SrCO3 (space group R3m) (-1% uniaxial strain along [1-100]) was studied in MACE-MPA-0 (machine-learned potential), where its energy relative to the unstrained cell equals 0.437 meV/atom and its uniaxial stress, positive in tension equals -1.014 GPa. trigonal LaPtI (space group P$\bar{3}$m1) (+0.75% biaxial strain in the (0001) plane) was studied in rev-vdW-DF2, where its energy relative to the unstrained cell equals 0.718 meV/atom and its mean in-plane stress, positive in tension equals 0.496 GPa. cubic LaFeF$_6$ (space group Fm$\bar{3}$m) (-0.8% biaxial strain in the (110) plane) was studied in PET-OMat-S (machine-learned potential), where its energy relative to the unstrained cell equals 0.924 meV/atom and its mean in-plane stress, positive in tension equals -0.946 GPa. NaRa2O6Br (space group Fm-3m) (-1% biaxial strain in the (001) plane) was studied in LAK, where its energy relative to the unstrained cell equals 1.560 meV/atom and its mean in-plane stress, positive in tension equals -1.415 GPa. Within SevenNet-0+D3(BJ) (machine-learned potential), triclinic Bi$_3$SbS$_4$Br$_4$ (space group P1) (+2.4% biaxial strain in the (100) plane) is found to have an energy relative to the unstrained cell of 3.953 meV/atom and a mean in-plane stress, positive in tension of 0.913 GPa. orthorhombic ordered AlP$_{0.5}$As$_{0.5}$ (space group Pmc2$_1$) (+1% uniaxial strain along [100]) was studied in mBEEF, where its energy relative to the unstrained cell equals 0.911 meV/atom and its uniaxial stress, positive in tension equals 1.318 GPa. Within GGA-PBEsol, ScAl5N6 (space group P3m1) (-3% biaxial strain in the (0001) plane) is found to have an energy relative to the unstrained cell of 25.91 meV/atom and a mean in-plane stress, positive in tension of -13.02 GPa. tetragonal CdSiP$_2$ (space group I$\bar{4}$2d) (+3.6% uniaxial strain along [110]) was studied in GGA-PBEsol, where its energy relative to the unstrained cell equals 8.090 meV/atom and its uniaxial stress, positive in tension equals 3.357 GPa. Within DFT-LDA, hexagonal LiSrP (space group P$\bar{6}$m2) (-2.4% biaxial strain in the (11-20) plane) is found to have an energy relative to the unstrained cell of 9.636 meV/atom and a mean in-plane stress, positive in tension of -3.074 GPa. Within r²SCAN, orthorhombic SnS (space group Pnma) (-1.2% uniaxial strain along [001]) (remark: doubtful: it relaxed to a cell whose proportions differ from the given one's by over 8%) is found to have an energy relative to the unstrained cell of 0.220 meV/atom and a uniaxial stress, positive in tension of -0.192 GPa. hexagonal Hf$_2$SiO (space group P6$_3$/mmc) (+1.5% biaxial strain in the (0001) plane) was studied in r²SCAN+SOC, where its energy relative to the unstrained cell equals 4.788 meV/atom and its mean in-plane stress, positive in tension equals 3.284 GPa. Within EAM (force field), cubic TiPtCu$_4$ (space group F$\bar{4}$3m) (+4.5% shear strain between [110] and [001]) is found to have an energy relative to the unstrained cell of 6.127 meV/atom and a shear stress of 3.389 GPa. rhombohedral ordered Si$_{0.5}$Ge$_{0.5}$ (space group R$\bar{3}$m) (+3% biaxial strain in the (11-20) plane, other dimensions held) was studied in GGA-PBEsol, where its energy relative to the unstrained cell equals 22.67 meV/atom and its mean in-plane stress, positive in tension equals 5.309 GPa. Within PET-OMat-S (machine-learned potential), tetragonal EuAgSeF (space group P4/nmm) (+1% uniaxial strain along [110]) is found to have an energy relative to the unstrained cell of 0.410 meV/atom and a uniaxial stress, positive in tension of 0.633 GPa. rhombohedral ordered Ge$_{0.375}$Si$_{0.625}$ (space group R3m) (+1.6% uniaxial strain along [0001]) was studied in GFN1-xTB (tight binding), where its energy relative to the unstrained cell equals 2.304 meV/atom and its uniaxial stress, positive in tension equals 2.017 GPa. monoclinic ordered Sn$_{0.75}$Ge$_{0.25}$Se (space group Pm) (-2.25% uniaxial strain along [010], other dimensions held) was studied in r²SCAN+rVV10, where its energy relative to the unstrained cell equals 3.445 meV/atom and its uniaxial stress, positive in tension equals -1.906 GPa.